Calculated properties

According to LDA, Cs₄PtPdC₄ in No. 164 (remark: doubtful: it includes the strain energy of another functional's geometry) has a ΔE_f of 0.00 eV/atom.
At the MACE-MPA-0 (machine-learned potential) level, a 2D slab of LaYGeI₂ (biaxially strained in plane by +1.5%) shows a ΔE vs. the undeformed cell of 3.377 meV per atom and an average in-plane stress (tensile positive) of 1.047 N/m.